DFT results

With RPBE//r2SCAN+rVV10, we obtain for the reaction Zr(HCOO)3* + F* → Zr vacancy + ZrF(HCOO)3(g) at a top Zr atom (originally bonded to 6 F; already out on the surface, 6.4 Å from its lattice site) on fluorinated monoclinic ZrO2(-111), with 18.0 F per nm² (in a rebuilt form of the surface, 1.33 nm² cell) (remark: not checked against measurements; includes a rearrangement of the surface; the surface has many rebuilt forms, and lower ones may exist; the surface is metastable, as it has a lower form) an E_des(etch product) of 0.00 eV. Calculations on the reaction Zr(OH)3* + F* → ZrF(OH)3(g) at the added Zr atom (originally bonded to 6 F) on β-ZrF4(100) + 1 ZrF4 unit (cell area 1.54 nm²) with ωB97M-V//r2SCAN+rVV10 (remark: not checked against measurements) yield an E_des(etch product) of 3.05 eV. With RPBE//r2SCAN+rVV10, we obtain for the reaction Mn(Me2amd)* + Cl* → Mn vacancy + MnCl(Me2amd)(g) (Me2amd = N,N'-dimethylacetamidinate) at a top Mn atom (originally bonded to 5 Cl) on (10-14) facet of MnCl2 (cell area 1.58 nm²) (remark: not checked against measurements) an E_des(etch product) of 0.62 eV. Calculations on the reaction Al(dmae)3* → Al vacancy + Al(dmae)3(g) (dmae = 2-dimethylaminoethoxide) at a top Al atom (originally bonded to 6 F) on (01-12) surface of α-AlF3 at its hexacoordinate site (cell area 1.92 nm²) with r2SCAN+rVV10 (remark: not checked against measurements; a state may be metastable) yield an E_des(etch product) of 6.53 eV.